Calculated properties

formula; symmetry; case; method; remark; result
rutile ZnF2; P42/mnm; -0.8% uniaxial strain along [100]; DFT-PBEsol; -; "elastic strain energy 0.144 meV per atom; uniaxial stress (tension positive) -0.359 GPa"
ordered Mg0.5Cd0.25Zn0.25O; P4/mmm, No. 123; (100)-plane biaxial strain: -1.5%, cell clamped out of plane; PW91; -; "elastic strain energy 5.078 meV per atom; mean biaxial stress (tension positive) -5.219 GPa"
ordered Sc0.5In0.5N; P4/mmm, No. 123; uniaxially strained by +2% along [001]; DFT-PBEsol; -; "elastic strain energy 3.158 meV per atom; uniaxial stress (tension positive) 4.318 GPa"
cassiterite (SnO2); -; [100], [001] shear strain component = +1.5%; rigid-ion Morse (force field); -; "elastic strain energy 1.054 meV per atom; shearing stress 1.881 GPa"
ordered Mg0.25Cd0.5Zn0.25O; Amm2, No. 38; -3.6% equibiaxial strain in (001); MACE-MPA-0 (machine-learned potential); -; "elastic strain energy 9.488 meV per atom; mean biaxial stress (tension positive) -3.003 GPa"
Sn2Si2CGe3; Amm2, No. 38; uniaxially strained by +1.5% along [010]; SevenNet-l3i5 (machine-learned potential); doubtful: it relaxed to a cell whose proportions differ from the given one's by over 8%; "elastic strain energy 0.628 meV per atom; uniaxial stress (tension positive) 0.608 GPa"
Mg3CdZn4O8; Pm; +3% biaxial strain in the (001) plane, other dimensions held; MACE-MPA-0+D3(BJ) (machine-learned potential); -; "elastic strain energy 18.00 meV per atom; mean biaxial stress (tension positive) 7.107 GPa"
ordered GaSe0.25S0.75; -; freestanding sheet, +0.8% in-plane uniaxial strain perpendicular to the shortest lattice vector; PET-OMat-S (machine-learned potential); -; "elastic strain energy 0.384 meV per atom; uniaxial stress as force per unit width (positive for tension) 0.520 N/m"
Bi2TiZn; P3m1, No. 156; -1.2% equibiaxial strain in (0001); DFT-PBE; -; "elastic strain energy 1.899 meV per atom; mean biaxial stress (tension positive) -0.721 GPa"
TiSiO4; Cmmm, No. 65; -0.8% equibiaxial strain in (010); rigid-ion Morse (force field); -; "elastic strain energy 2.516 meV per atom; mean biaxial stress (tension positive) -5.460 GPa"
GaSc2N3; I4/mmm, No. 139; uniaxially strained by -3.6% along [001]; PET-OMat-S (machine-learned potential); -; "elastic strain energy 12.65 meV per atom; uniaxial stress (tension positive) -10.70 GPa"
PtS; P42/mmc, No. 131; -1% equibiaxial strain in (001); GFN1-xTB (tight binding); doubtful: it relaxed to a cell whose proportions differ from the given one's by over 8%; "elastic strain energy 1.001 meV per atom; mean biaxial stress (tension positive) -0.829 GPa"
rock-salt CaSe; Fm-3m, No. 225; [001], [110] shear strain component = +2.25%; DFT-r2SCAN; -; "elastic strain energy 1.202 meV per atom; shearing stress 0.668 GPa"
PbZnTi4C2; P-6m2, No. 187; uniaxially strained by -3% along [11-20]; DFT-PBE; -; "elastic strain energy 10.95 meV per atom; uniaxial stress (tension positive) -7.902 GPa"
rock-salt LaN; -; [110], [001] shear strain component = +3%; DFT (LDA); -; "elastic strain energy 3.763 meV per atom; shearing stress 2.235 GPa"
IrRuO4; Cmmm, No. 65; -0.75% equibiaxial strain in (100); MACE-MPA-0 (machine-learned potential); -; "elastic strain energy 2.009 meV per atom; mean biaxial stress (tension positive) -3.950 GPa"
Nb2O5; Cmmm; +1.6% uniaxial strain along [100], other dimensions held; DFT-r2SCAN; doubtful: it includes the strain energy of another functional's geometry; elastic strain energy -6.386 meV per atom
ordered Ga0.75Al0.25As; P3m1, No. 156; uniaxially strained by +0.75% along [0001]; DFT-PBE; -; "elastic strain energy 0.523 meV per atom; uniaxial stress (tension positive) 0.967 GPa"
Pd2CoFe9; P4/mmm, No. 123; +0.75% equibiaxial strain in (001); EAM (force field); -; "elastic strain energy 0.741 meV per atom; mean biaxial stress (tension positive) 1.315 GPa"
ordered Mg0.25Zn0.75O; Amm2, No. 38; uniaxially strained by +1.5% along [001]; DFT (LDA); -; "elastic strain energy 0.951 meV per atom; uniaxial stress (tension positive) 1.685 GPa"
Hg6SeTe5; P3m1, No. 156; [1-100], [0001] shear strain component = +2.4%; DFT-PBEsol; -; "elastic strain energy 0.725 meV per atom; shearing stress 0.288 GPa"
Sc2GaLaO6; R3, No. 146; -1.2% equibiaxial strain in (10-10); PET-OMAD-S+D3(BJ) (machine-learned potential); -; "elastic strain energy 2.389 meV per atom; mean biaxial stress (tension positive) -2.393 GPa"
ordered Ge0.25Si0.75C; P3m1, No. 156; uniaxially strained by -0.75% along [0001]; PET-OMat-S+D3(BJ) (machine-learned potential); -; "elastic strain energy 1.035 meV per atom; uniaxial stress (tension positive) -4.000 GPa"
Sn2LaKO6; P4/mmm, No. 123; +1% equibiaxial strain in (110); DFT-PBE; -; "elastic strain energy 2.261 meV per atom; mean biaxial stress (tension positive) 2.749 GPa"
tetragonal WSi2; I4/mmm; -2% uniaxial strain along [100]; MACE-MPA-0 (machine-learned potential); -; "elastic strain energy 7.423 meV per atom; uniaxial stress (tension positive) -8.669 GPa"
PbGeCSi; Pm, No. 6; +1% equibiaxial strain in (001); DFT-PBEsol; -; "elastic strain energy 1.329 meV per atom; mean biaxial stress (tension positive) 1.004 GPa"
BiFeSrBaO6; F-43m, No. 216; uniaxially strained by -0.5% along [110]; PET-OMat-S (machine-learned potential); not the ground state; "elastic strain energy 0.189 meV per atom; uniaxial stress (tension positive) -0.849 GPa"
CoFeCrScO6; R3, No. 146; [1-100], [0001] shear strain component = +0.75%; MACE-MPA-0 (machine-learned potential); -; "elastic strain energy 0.158 meV per atom; shearing stress 0.644 GPa"
4H-ZnS; P63mc; +0.5% biaxial strain in the (0001) plane; PET-OMat-S+D3(BJ) (machine-learned potential); -; "elastic strain energy 0.460 meV per atom; mean biaxial stress (tension positive) 0.745 GPa"
NiCo3Si8; R-3m, No. 166; -3% equibiaxial strain in (0001); GFN1-xTB (tight binding); -; "elastic strain energy 17.64 meV per atom; mean biaxial stress (tension positive) -6.523 GPa"
In4AlAs5; Cm; +1.5% uniaxial strain along [010]; DFT-PBEsol; -; "elastic strain energy 1.389 meV per atom; uniaxial stress (tension positive) 1.105 GPa"
Al3GaN4; Pm-3m; +2.25% biaxial strain in the (001) plane, other dimensions held; MACE-MPA-0+D3(BJ) (machine-learned potential); -; "elastic strain energy 13.95 meV per atom; mean biaxial stress (tension positive) 10.88 GPa"